Computed values

1. AgNO3 (R-3c, rhombohedral): DFT-r2SCAN (remark: doubtful: it includes the strain energy of another functional's geometry) total-energy difference E − E_R3c -0.030 meV per atom